Within HSE06@PBE, a sheet of In2SeS (R3m) (2 layers) (remark: doubtful) is found to have an ionization potential of 6.5 eV.
Within DFT-PBEsol, the (110) facet of CaBrCl (calcium bromide chloride) (P2/m, #10) (10.6 Å thick layer) is found to have a surface energy of 0.3 J/m2.
The (100) surface of VRuN (I-4m2) (8.1 Å film) was studied in DFT (r2SCAN) (remark: doubtful: it includes the strain energy of another functional's geometry), where its surface energy equals 1.6 J/m2.
A neutral In-on-Ga antisite in InGaAlAs3 (P3m1) (24-atom cell) was studied in DFT-PBE, where its mean outward shift of the defect site's first shell of neighbours equals 0.119 Å and its largest shift of a host atom equals 0.145 Å.
Within revPBE, the point defect V_{O}^{0} (site 5 of 9) in rhombohedral tricalcium silicate (27-atom simulation cell, with respect to the elemental phases) (remark: doubtful: it includes the strain energy of another functional's geometry) is found to have a formation energy of 5.4 eV.
Within DFT (LDA), the point defect I_{S} (next to 3 In) in InGa3Se2S2 (P3m1, #156) (substituted fraction x = 1/8) (remark: doubtful: it includes the strain energy of another functional's geometry) is found to have a substitution energy of 1.3 eV.
CoNiSi4 (P4/nmm, #129) was studied in PET-OMat-S (machine-learned potential), where its formation energy equals -0.4 eV/atom.
a (100)-oriented rutile germanium dioxide surface (8.9 Å thick layer) was studied in RPBE, where its ionization potential equals 8.3 eV.
Within DFT (LDA), a (100)-oriented CoNiSi2 surface (Pmn21, #31) (7.8 Å thick layer) is found to have a work function of 4.7 eV.
a (11-20)-oriented PtCuSn2 surface (P-3m1, #164) (6.2 Å thick layer) was studied in DFT-PBE, where its density of states within about 0.2 eV of the Fermi level equals 0.438 states/eV per atom.
Within DFT (LDA), Ti2GeSiO8 (C2, #5) is found to have an electron effective mass of 2.70 m_e.
Within DFT-PBEsol, a (110)-oriented CoFe surface (Pm-3m, #221) (5.9 Å thick layer) is found to have a mean distance to the nearest neighbour of 2.385 Å, a distance between the film's outermost nuclei of 3.991 Å and a shortest distance between two atoms of 2.347 Å.